DFT results

Formula & Space group & Method & Average electron effective mass [m₀] \\
\hline
Ag2CuTaS4 & Pmn21 & DFT-r2SCAN & 1.20 \\
Sr$_2$AuP & No. 225 & r2SCAN+rVV10 & 0.18 \\
KGaSn$_2$F$_8$ & No. 2 & DFT-r2SCAN & 0.94 \\
CsRb$_2$AlS$_3$ & No. 12 & r2SCAN+rVV10 & 0.36 \\
Ga$_4$Se$_3$ & No. 58 & DFT-r2SCAN & 0.22 \\
SrAl3CmO7 & Cmm2 & DFT-r2SCAN & 0.48 \\
potassium hexachloromanganate(II) (K$_4$MnCl$_6$) & No. 229 & r2SCAN+U+rVV10 & 0.49 \\
Li$_2$Ti$_2$(PO$_4$)$_3$ & No. 60 & r2SCAN+U & 13.00 \\
potassium nitrite (KNO$_2$) & No. 8 & DFT-r2SCAN & 10.00 \\
Tl$_4$CaU$_3$O$_{12}$ & No. 229 & DFT-r2SCAN & 6.20 \\
nitrosyl fluoride (NOF) & No. 19 & r2SCAN+rVV10 & 4.70 \\
Rb$_2$Se$_2$S & No. 36 & r2SCAN+rVV10 & 0.55 \\
NaFeUN3 & P21/m & DFT-r2SCAN & 4.70 \\
Co(NH$_3$)$_6$(SeCN)Cl$_2$ & No. 12 & r2SCAN+rVV10 & 13.00 \\
NiMnO$_2$(OH) & No. 36 & r2SCAN+U & 1.90 \\
Ag$_5$VS$_4$F$_2$ & No. 38 & DFT-r2SCAN & 0.96 \\
C$_{14}$H$_{14}$O$_6$ & No. 2 & r2SCAN+rVV10 & 32.00 \\
Cs2WBr4Cl2 & C2/m, #12 & r2SCAN+U+rVV10 & 4.60 \\
BaMg$_2$Zr$_2$O$_7$ & No. 139 & DFT-r2SCAN & 0.59 \\
ZnSnTeO$_6$ & No. 150 & DFT-r2SCAN & 0.27 \\
ScGa$_2$Br$_5$ & No. 15 & r2SCAN+rVV10 & 1.40 \\
Rb$_3$Cd$_2$F$_7$ & No. 139 & DFT-r2SCAN & 0.51 \\
NaSm$_3$SiS$_7$ & No. 173 & DFT-r2SCAN & 0.96 \\
Cs$_2$Li$_2$SiO$_4$ & No. 2 & DFT-r2SCAN & 0.55 \\